β-Si3N4(0001) surface with 6.0 NH2 and 6.0 NH groups per nm², etch step (*N)2(*NH)Si(NH2) + HF(g) + HF(g) → (*N)2(*NH)SiF + HF(g) + NH3(g) (HF replacing NH2, with a second HF as the proton's relay), A = 1.50 nm² per surface cell
functional: transition-state theory on ωB97M-V//r2SCAN+rVV10 with a CCSD(T) cluster correction
remark: r2SCAN+rVV10 missed its lab check on barriers; a higher saddle may lie on the way; the saddle covers only a later part of the step
log10 of the rate constant of crossing the barrier in s⁻¹ (from the adsorbed state, 25 °C): -7.4
log10 of the rate constant of crossing the barrier in s⁻¹ (from the adsorbed state, 250 °C): 1.3
log10 of the rate constant of crossing the barrier in s⁻¹ (from the adsorbed state, 600 °C): 5.9

α-cristobalite SiO2(101) slab with 4.9 single Si–OH groups per square nanometer of surface, reaction O-SiHCl2* + N2O → O-SiCl2(OH)* + N2 (oxidant's insertion; following O-H* + SiHCl3 → O-SiHCl2* + HCl; the grafted Si is bonded to one O of the surface), lateral cell size 1.63 nm²
functional: transition-state theory on rev-vdW-DF2//r2SCAN+rVV10
remark: not checked against measurements
log10 of the rate constant of crossing the barrier in s⁻¹ (from the adsorbed state, 300 °C): -3.7
log10 of the rate constant of crossing the barrier in s⁻¹ (from the adsorbed state, 400 °C): -1.3

NH2-functionalized Si(100)-(2×1) with one NH2/H pair on each dimer, identically oriented throughout the row, reaction N-H* + SiH3(NiPr2) → N-SiH3* + HNiPr2 (first ligand exchange), lateral cell size 1.18 nm²
functional: transition-state theory on r2SCAN+rVV10
remark: this method missed its lab check on barriers
log10 of the rate constant of crossing the barrier in s⁻¹ (from the adsorbed state, 100 °C): 0.9
log10 of the rate constant of crossing the barrier in s⁻¹ (from the adsorbed state, 200 °C): 3.1
log10 of the rate constant of crossing the barrier in s⁻¹ (from the adsorbed state, 300 °C): 4.6
log10 of the rate constant of crossing the barrier in s⁻¹ (from the adsorbed state, 400 °C): 5.6

hydroxylated α-Al2O3(0001) surface bearing 15.3 bridging OH per nm², reaction O-H* + Al(iBu)3 → O-Al(iBu)2* + isobutane (first ligand exchange), lateral cell size 1.37 nm²
functional: transition-state theory on HSE06-D3(BJ)//r2SCAN+rVV10
remark: r2SCAN+rVV10 missed its lab check on barriers
log10 of the rate constant of crossing the barrier in s⁻¹ (from the adsorbed state, 100 °C): 2.8
log10 of the rate constant of crossing the barrier in s⁻¹ (from the adsorbed state, 200 °C): 5.0
log10 of the rate constant of crossing the barrier in s⁻¹ (from the adsorbed state, 300 °C): 6.4
log10 of the rate constant of crossing the barrier in s⁻¹ (from the adsorbed state, 400 °C): 7.4